| Crystal | System | Method | Shortest La–O bond distance to the ligand's carboxyl O [Å] | d_max(La–O_carboxyl) [Å] | Shortest La–O(aqua) bond length [Å] | La–H2O bond length (max) [Å] |
|---|---|---|---|---|---|---|
| aqueous [La(C6H6O7)(H2O)7]⁺ | capped square antiprismatic, singlet, ligand bound by 2 carboxyl O, protonated at alcohol O and carboxyl O; ligand, in any protonation state: citrate | B3LYP-D4/C-PCM with no outer waters | 2.525 | 2.578 | 2.654 | 2.796 |